Simulation summary

## Cl on O's site in amorphous Ga-Zn oxide (Ga:Zn = 2:1), Fermi level at the conduction band minimum, against ½Cl2 and ½O2
DD-PBE0 results
remark: a learned potential made the glass; not checked against measurements; some of its traps are shallow in r2SCAN, and may ionise in a larger cell
site-to-site standard deviation of the formation energy in charge state -1: 0.50 eV

## Cl at an interstitial site in amorphous In-Zn oxide (In:Zn = 1:5 at. ratio), Fermi energy at E$_{C}$, chemical potential set by ½Cl$_{2}$
HSE06 hybrid DFT results
remark: a learned potential made the glass; not checked against measurements
site-to-site standard deviation of the formation energy in charge state -1: 0.38 eV

## substitutional H on an O site in amorphous indium antimony oxide (In/Sb = 5/1), E$_{F}$ = E$_{C}$, with ½O$_{2}$ and ½H$_{2}$ as reference states
r2SCAN meta-GGA results
remark: a learned potential made the glass; not checked against measurements
site-to-site standard deviation of the formation energy in charge state +1: 0.33 eV

## one H substituting for O in amorphous In-W-Zn oxide (In:W:Zn = 3:1:2), E$_{F}$ = E$_{C}$, with ½O$_{2}$ and ½H$_{2}$ as reference states
DD-PBE0 results
remark: a learned potential made the glass; not checked against measurements; single trapped electrons weren't searched, and may be lower in hybrids
site-to-site standard deviation of the formation energy in charge state +1: 0.27 eV

## oxygen vacancy in amorphous mixed In–La oxide, metal ratio In:La = 5:1, Fermi energy at E$_{C}$, chemical potential set by ½O$_{2}$
DD-PBE0 results
remark: a learned potential made the glass; not checked against measurements; some of its traps are shallow in r2SCAN, and may ionise in a larger cell; at some sites another trap is over 1 eV lower
site-to-site standard deviation of the formation energy in charge state 0: 0.81 eV

## interstitial H in amorphous In-Sn-Zn oxide (In:Sn:Zn = 1:1:1), Fermi level at the conduction band minimum, against ½H2
DD-PBE0 results
remark: a learned potential made the glass; not checked against measurements; some of its traps are shallow in r2SCAN, and may ionise in a larger cell
site-to-site standard deviation of the formation energy in charge state -1: 0.48 eV

## oxygen interstitial (O_i) in a-In-Ga-Zn-O with In:Ga:Zn = 10:1:1, Fermi energy at E$_{C}$, chemical potential set by ½O$_{2}$
HSE06 (relaxed in HSE06) results
remark: a learned potential made the glass; not checked against measurements, and a related check on crystals missed
site-to-site standard deviation of the formation energy in charge state 0: 0.21 eV

## H at an interstitial site in amorphous In-Sc oxide (In:Sc = 5:1 at. ratio), Fermi energy at E$_{C}$, chemical potential set by ½H$_{2}$
HSE06 (relaxed in HSE06) results
remark: a learned potential made the glass; not checked against measurements; some of its traps are shallow in r2SCAN, and may ionise in a larger cell
site-to-site standard deviation of the formation energy in charge state -1: 0.47 eV